Compound & Symmetry & System & Theory & Remark & Result \\
\hline
Zr$_8$V & I4/mmm & - & DFT-r2SCAN & not the ground state; doubtful & electronic density of states near the Fermi level (within about 0.2 eV) 1.513 states/eV per atom \\
VWZn & P3m1 & -2% (11$\bar{2}$0) biaxial strain & DFT-r2SCAN & - & electronic density of states near the Fermi level (within about 0.2 eV) 0.647 states/eV per atom; ⟨v$_F$⟩ 3.248 10⁵ m/s; total energy per atom referenced to zero strain 14.91 meV atom⁻¹; mean in-plane stress σ$_∥$ (positive = tensile) -8.911 GPa \\
Nb$_6$Re & R$\bar{3}$ & - & DFT-PBEsol & - & electronic density of states near the Fermi level (within about 0.2 eV) 0.945 states/eV per atom \\
1T-titanium disulphide & - & [1$\bar{1}$00], [11$\bar{2}$0] shear strain component = +1.5% & rev-vdW-DF2 & - & electronic density of states near the Fermi level (within about 0.2 eV) 0.180 states/eV per atom; ⟨v$_F$⟩ 2.932 10⁵ m/s; total energy per atom referenced to zero strain 0.745 meV atom⁻¹; τ$_{shear}$ 0.854 GPa \\
Hf$_2$NbS$_5$Te & Cm & uniaxial [100] strain of -1.5% & v2-sregTM & - & electronic density of states near the Fermi level (within about 0.2 eV) 0.376 states/eV per atom \\
YMoN2 & R-3m & - & DFT-PBEsol & - & electronic density of states near the Fermi level (within about 0.2 eV) 0.399 states/eV per atom; ⟨v$_F$⟩ 4.223 10⁵ m/s \\
Ru$_5$Ir$_2$Ni & R$\bar{3}$m & - & DFT-PBEsol & - & electronic density of states near the Fermi level (within about 0.2 eV) 1.499 states/eV per atom \\
ordered CrTa$_{0.5}$Nb$_{0.5}$C$_2$ & P2/m & - & PBEsol+SOC & - & electronic density of states near the Fermi level (within about 0.2 eV) 0.532 states/eV per atom; highest spin magnetic moment among all atomic sites 1.883 μ_B; maximum magnitude of the site-projected orbital moment 0.006 μ_B \\
Ba2Pd6GaAs & R-3m & -1.5% uniaxial strain along [0001] & DFT-PBEsol & doubtful: the average over energy may be far from the value at the Fermi level itself, and can even change the other way & electronic density of states near the Fermi level (within about 0.2 eV) 0.312 states/eV per atom \\
Ba$_3$SrAu$_2$O & C2/m & +1% uniaxial deformation along [010], cell otherwise fixed & DFT-PBEsol & doubtful: it relaxed to a cell whose proportions differ from the given one's by over 8% & electronic density of states near the Fermi level (within about 0.2 eV) 0.744 states/eV per atom; total energy per atom referenced to zero strain 0.279 meV atom⁻¹; uniaxial tensile stress (negative in compression) 0.487 GPa \\
NiPtPdCu & F$\bar{4}$3m & - & DFT-r2SCAN & - & electronic density of states near the Fermi level (within about 0.2 eV) 0.852 states/eV per atom; ⟨v$_F$⟩ 2.674 10⁵ m/s; spin polarisation near the Fermi level -74.51 %; highest spin magnetic moment among all atomic sites 1.039 μ_B \\
CePt$_2$Zn$_3$ & P6/mmm & (0001) in-plane biaxial strain of -3%, no out-of-plane cell relaxation & PBEsol+SOC & - & electronic density of states near the Fermi level (within about 0.2 eV) 1.203 states/eV per atom; highest spin magnetic moment among all atomic sites 0.034 μ_B \\
CaCrO$_2$ & P4/mmm & - & DFT-PBEsol & not the ground state & electronic density of states near the Fermi level (within about 0.2 eV) 0.786 states/eV per atom; ⟨v$_F$⟩ 2.246 10⁵ m/s; highest spin magnetic moment among all atomic sites 2.364 μ_B \\
Cu8Pb & I4/mmm & on the lattice of Cu8Ge & SCAN+rVV10 & - & electronic density of states near the Fermi level (within about 0.2 eV) 0.270 states/eV per atom \\
SrAg$_3$ & P6$_3$/mmc & - & DFT (LDA) & doubtful & electronic density of states near the Fermi level (within about 0.2 eV) 0.311 states/eV per atom \\
Al2B2NAs3 & Amm2 & on the lattice of Ga2B2NAs3 & AM05 & - & electronic density of states near the Fermi level (within about 0.2 eV) 0.135 states/eV per atom \\
4H hexagonal metallic silver & - & -3% uniaxial deformation along [0001], cell otherwise fixed & DFT-PBEsol & - & electronic density of states near the Fermi level (within about 0.2 eV) 0.267 states/eV per atom; ⟨v$_F$⟩ 13.64 10⁵ m/s \\
LiIrSn$_2$O$_6$ & R3 & at the lattice parameters of LiIrPb$_2$O$_6$ & DFT-PBEsol & - & electronic density of states near the Fermi level (within about 0.2 eV) 0.456 states/eV per atom; modulus of rigidity (Hill average) 54.72 GPa; E$_{VRH}$ 128.0 GPa; c$_{11}$ 169.0 GPa; c$_{12}$ 39.06 GPa; c$_{13}$ 27.96 GPa \\
Co7RhNi2 & P3m1 & - & DFT-r2SCAN & - & electronic density of states near the Fermi level (within about 0.2 eV) 0.768 states/eV per atom; spin polarisation near the Fermi level -60.74 %; highest spin magnetic moment among all atomic sites 1.973 μ_B \\
tetragonal TaRu & - & -1% (100) biaxial strain & TM & - & electronic density of states near the Fermi level (within about 0.2 eV) 0.982 states/eV per atom; ⟨v$_F$⟩ 4.806 10⁵ m/s; total energy per atom referenced to zero strain 4.016 meV atom⁻¹; mean in-plane stress σ$_∥$ (positive = tensile) -3.911 GPa \\
CrV$_2$WN$_4$ & P$\bar{6}$m2 & uniaxial [0001] strain of -3% & optB88-vdW & - & electronic density of states near the Fermi level (within about 0.2 eV) 0.535 states/eV per atom \\
Ti$_3$GaC & Pm$\bar{3}$m & +3% (001) biaxial strain & DFT (LDA) & - & electronic density of states near the Fermi level (within about 0.2 eV) 0.733 states/eV per atom \\
W$_5$RuNi$_2$ & P$\bar{4}$m2 & - & DFT-r2SCAN & - & electronic density of states near the Fermi level (within about 0.2 eV) 0.791 states/eV per atom \\
tetragonal Mo2B & I4/mcm & - & DFT-PBEsol & - & electronic density of states near the Fermi level (within about 0.2 eV) 0.690 states/eV per atom \\
PuCoC$_2$ & Amm2 & +1.5% (001) biaxial strain & DFT-PBEsol & - & electronic density of states near the Fermi level (within about 0.2 eV) 1.796 states/eV per atom; ⟨v$_F$⟩ 0.801 10⁵ m/s; spin polarisation near the Fermi level 86.86 %; highest spin magnetic moment among all atomic sites 4.365 μ_B; total energy per atom referenced to zero strain 4.235 meV atom⁻¹; mean in-plane stress σ$_∥$ (positive = tensile) 3.796 GPa \\
PdNi$_3$ & C2/m & ISPIN = 1 & PBEsol+SOC & doubtful: the average over energy may be far from the value at the Fermi level itself, and can even change the other way & electronic density of states near the Fermi level (within about 0.2 eV) 2.908 states/eV per atom \\
TaCo & Cmcm & - & r²SCAN+rVV10 & - & electronic density of states near the Fermi level (within about 0.2 eV) 0.421 states/eV per atom; ⟨v$_F$⟩ 2.985 10⁵ m/s \\
NiAs-type niobium(II) sulfide & P6$_3$/mmc & - & DFT-r2SCAN & - & electronic density of states near the Fermi level (within about 0.2 eV) 0.659 states/eV per atom; ⟨v$_F$⟩ 5.353 10⁵ m/s \\
1T-Nb$_2$CS$_2$ & - & pressure: 0.5 GPa & rev-vdW-DF2 & - & electronic density of states near the Fermi level (within about 0.2 eV) 0.287 states/eV per atom \\
LaPd$_2$Al$_2$ & P4/nmm & +1% (001) biaxial strain & optPBE-vdW & - & electronic density of states near the Fermi level (within about 0.2 eV) 0.680 states/eV per atom; total energy per atom referenced to zero strain 0.549 meV atom⁻¹; mean in-plane stress σ$_∥$ (positive = tensile) 0.697 GPa \\
Te$_3$As$_4$ & R$\bar{3}$m & -1.2% (0001) biaxial strain & HSE06+D3(BJ) & doubtful: the average over energy may be far from the value at the Fermi level itself, and can even change the other way & electronic density of states near the Fermi level (within about 0.2 eV) 0.108 states/eV per atom \\
CaAlBr6 & Fm-3m & - & r²SCAN+D4 & - & electronic density of states near the Fermi level (within about 0.2 eV) 0.952 states/eV per atom \\